Formula	Symmetry	System	Method	Remark	Result	experiment
(1 1 0) rock salt RbBr surface	Fm-3m, No. 225	film thickness 14.5 Å	PBE+D3	doubtful: it includes the strain energy of another functional's geometry	surface energy 0.39 J/m2	-
(11-20) trigonal AlGa2P2As surface	P3m1, No. 156	film thickness 7.8 Å	HSE06@PBE	-	theoretical band gap 1.85 eV	-
orthorhombic TiSrO3	Amm2, No. 38	-	PW91	-	theoretical widest gap near the Fermi level 1.941 eV; theoretical gap between filled and empty levels 1.941 eV	TiSrO3 (perovskite): band gap 3.2 eV (approximate value)
Nb2W3	Fmmm	neutral W vacancy (8-fold site), 35-atom cell	DFT-PBE	-	density of states within about 0.4 eV of the Fermi level 0.664 states/eV per atom	-
2H-SnS2	-	sheet, 4-layer-thick film	PBEsol+D3(BJ)	-	ionization potential 6.61 eV	SnS2 (P-3m1): ionisation energy 6.54 eV
InGa2AsSb2	P3m1	(11-20) surface, 8.8 Å film	PBEsol+D3(BJ)	-	electron affinity 4.02 eV	-
(0 1 0) orthorhombic NiPdGeSi surface	Pmc21, No. 26	film thickness 6.1 Å	DFT-PBE	-	mean distance to the nearest neighbour 2.373 Å; distance between the film's outermost nuclei 4.762 Å; shortest distance between two atoms 2.339 Å	-
monoclinic NaRbH2O2	Pm, No. 6	F-on-O substitution (5-fold site), with 12.5% fluorine and +1% equibiaxial strain parallel to (001) in the ordered crystal's frame	PBE+D3(BJ)	doubtful	net spin moment of the cell 0.000 μB; largest spin moment on one atom 0.000 μB	-
InGa3Sb4	P-43m	-	MACE-MPA-0+D3(BJ) (machine-learned potential)	-	volume 30.2 Å³/atom	-
Al5GaP3As3	P31m	-	DFT-PBE	-	electron effective mass 0.35 m_e	-
rhombohedral SnZnO3	R32, No. 155	-	r2SCAN+D3(BJ)	-	electron effective mass 0.22 m_e	-
(0 1 0) orthorhombic AlRbO2 surface	Pna21, No. 33	film thickness 11.9 Å	HSE06@PBE	-	theoretical band gap 4.39 eV	-
(1 0 1) tetragonal CuO surface	P42/mmc, No. 131	film thickness 7.6 Å	SevenNet-l3i5 (machine-learned potential)	-	surface energy 0.59 J/m2	-
(1 0 0) tetragonal Al4ZnPd surface	I422, No. 97	film thickness 12.4 Å	DFT-PBE	-	work function 4.28 eV	-
monoclinic Hf2SeS3	Cm, No. 8	-	PBE+D3(BJ)	doubtful	electron effective mass 0.51 m_e	-
24R-SiC	-	N-on-C substitution (site 5 of 8), with 4.17% nitrogen	PBE+D3(BJ)	-	theoretical gap between filled and empty levels 0.000 eV	-